Simulation summary

When hexagonal V3S4 (vanadium sulfide) [P63/m, no. 176] is calculated with r²SCAN, the E_f is -1.26 eV per atom.